## gold, -2% biaxial strain in the (001) plane
PET-OMat-S (machine-learned potential) results
energy relative to the unstrained structure: 0.709 meV per atom
avg. in-plane stress (+ = tension): -0.337 GPa